Simulation summary

DFT-PBEsol gives polar orthorhombic (Pca2_1) HfO$_{2}$, Si on 6.25% of cation sites, uncompensated O vacancies on 3.12% of O sites (stress-free boundary conditions, one quasirandom Hf$_{30}$Si$_{2}$O$_{62}$ simulation cell, whole-cell polarization switching that swaps polar and spacer layers) (remark: the same calculation in r2SCAN+rVV10 missed its lab check; real films switch at far lower fields) an intrinsic coercive field from the path's steepest slope (forward) of 18.9 MV/cm and an intrinsic coercive field from the path's steepest slope (backward) of 5.8 MV/cm.

r²SCAN+rVV10 gives AlN (wurtzite), O content 6.25% of anion sites, compensating cation vacancies 2.08% of cation sites (Al$_{47}$N$_{45}$O$_{3}$ supercell, +3% biaxial strain in the (0001) film plane) a volume per cation site of 21.54 Å³, a c/a ratio of 1.522, a mean internal parameter u of 0.3917 and a mean in-plane stress (positive if tensile) of 12.2 GPa.

B2GP-PLYP-D3(BJ)//ωB97X-D3(BJ) predicts that the gas-phase dissociative ionization e⁻ + TaCl3I → TaCl2I⁺ + Cl + 2 e⁻ (remark: not checked against measurements) has a thermochemical threshold energy at 0 K of 11.72 eV.

r²SCAN+rVV10 predicts that a surface O atom (bonded to Si, and to Hf of the adsorbate; 0.2 Å below the adsorbate-free surface's top heavy atom; one of 2 alike) beside reacted HfF4 (split into F2Hf (on O) and 2 × F (on Si)) on surface of dried amorphous SiO$_{2}$, with exposed Si atoms under strain and 1.4 free OH per square nanometre (adsorbate coverage of 0.69 per nm²) (remark: one small patch, and a learned potential made the glass; the surface is metastable, as it has a lower form; other products may be lower) has a bond length O-Si of 1.60 Å and a bond length O-Hf (to the adsorbate) of 1.94 Å.

optB88-vdW//rev-vdW-DF2 gives the Langmuir–Hinshelwood step H$_{2}$O* + F* → HF* + OH* on the (110) surface of Mo precovered with 10.7 F per nm² (supercell area of 1.12 nm²) (remark: not checked against measurements; the layer rearranges into a higher form than its reference, and a lower one may exist; an adsorbed state may be short-lived; the layer has a lower arrangement that the search missed) a reaction energy (each species adsorbed separately) of 0.27 eV.

DFT-PBEsol predicts that wurtzite ZnO with 4.17% Sr on the cation sublattice (zero external stress, random alloy modelled by one Zn$_{46}$Sr$_{2}$O$_{48}$ SQS) (remark: not checked against measurements) has an electromechanical coupling kt² of 7.8 %.

r²SCAN + transition-state theory with a kT/h prefactor gives vacant O site near the boundary between non-crystalline Al$_{2}$O$_{3}$ and non-crystalline In$_{3}$GaZn$_{2}$O$_{8}$ (6.6 Å into the amorphous In3GaZn2O8 from interface 2, total charge +2, reaction: H in the O vacancy + H on a nearby anion → the vacancy + H2) (remark: one path at one site in one model; not checked against measurements) a log10 of the zero-point-corrected forward rate per second (at 125 °C) of -2.2 and a log10 of the zero-point-corrected forward rate per second (at 400 °C) of 4.2.

DFT (r2SCAN) predicts that the Ru vacancy on the Al-terminated (111) surface of CsCl-type RuAl (unreconstructed, termination with the lowest surface energy) (remark: this method missed its lab check on pure metals' adatoms; this ideal face wouldn't be stable in equilibrium; uses lower magnetic states in which it wasn't relaxed) has a migration barrier of 2.05 eV.